DFT results

Calculations on LaMgSi2 (I41/amd) with r2SCAN yield an elastic stiffness C11 of 139 GPa, an elastic stiffness C12 of 40.7 GPa, an elastic stiffness C13 of 34.4 GPa, an elastic stiffness C33 of 178 GPa, an elastic stiffness C44 of 56.2 GPa and an elastic stiffness C66 of 63.2 GPa.

With r2SCAN, we obtain for LaRh2In5 (No. 71) a Rh–In nearest-neighbor distance of 2.61 Å and a La–Rh nearest-neighbor distance of 3.43 Å.

Calculations on RuSe2 (ruthenium diselenide) (No. 205) with r2SCAN yield an electric field gradient V_zz at Ru of -5.68 ×10²¹ V/m², a Ru quadrupolar asymmetry parameter η_Q of 0.00, a Ru NQCC (absolute value) of 63.2 MHz, a max. NQR freq. (Ru) of 19.0 MHz, an electric field gradient V_zz at Se of 29.1 ×10²¹ V/m² and a Se quadrupolar asymmetry parameter η_Q of 0.00.

With r2SCAN, we obtain for Mg3Ag4Al2 (No. 12) a hyperbolic spectral bandwidth Δ(ħω) of 0.00 eV and an average imaginary part of the interband relative permittivity (800–2500 nm) of 33.

Calculations on SrMgCu2 (No. 59) with r2SCAN yield a N(E_F) of 0.46 per eV per atom.

With r2SCAN+U, we obtain for RbCaNpCl6 (No. 163) a Ca–Cl nearest-neighbor distance of 2.74 Å, a Np–Cl nearest-neighbor distance of 2.77 Å and a Rb–Cl nearest-neighbor distance of 3.31 Å.

With r2SCAN, we obtain for BaCa2(PO4)2 (R-3) an ab-plane effective electron mass of 2.0 m0 and a conduction-band effective mass along c of 2.3 m0.

Calculations on Sc3TaPt12 (No. 123) with r2SCAN yield a formation energy of -1.05 eV/atom.

Calculations on Mg2Ni3Ga2 (No. 166) with r2SCAN yield a λ_dip (reflectance) of 460 nm and a dip reflectivity R_dip of 37 %.

Calculations on Rh2IrGa4 (No. 65) with r2SCAN yield a Rh–Ga nearest-neighbor distance of 2.56 Å and an Ir–Ga nearest-neighbor distance of 2.58 Å.

Calculations on Sr2MgS3 (No. 62) with r2SCAN yield a formation energy of -2.14 eV/atom.

With r2SCAN, we obtain for ScZr5Ga3 (No. 193) a formation energy of -0.49 eV/atom.

With r2SCAN, we obtain for Ca2Rh3PtSi4 (No. 115) a density of states at the Fermi level with spin-orbit coupling of 0.56 per eV per atom and a cohesive energy per atom with spin-orbit coupling (SOC) of 5.32 eV/atom.

Calculations on ordered PbBr0.5Cl1.5 (No. 156) with r2SCAN+rVV10 yield an E(VB) − E(VB−1) of 0.00 eV.

Calculations on Ca2RhP (No. 160) with r2SCAN+rVV10 yield a Drude plasma energy ħΩ_p of 4.07 eV, a √⟨v_F²⟩ of 5.42 ×10⁵ m/s, a ρ·λ of 17.9 ×10⁻¹⁶ Ω m², a minimum plasma frequency of 1.06 eV, a maximum Drude plasma frequency of 4.93 eV and a product of bulk resistivity and mean free path (ρ_0λ) along the optimal axis of 12.4 ×10⁻¹⁶ Ω m².

Calculations on AuIn2 (No. 12) with r2SCAN yield an average Au Bader charge of -0.97 e and an average In Bader charge of 0.48 e.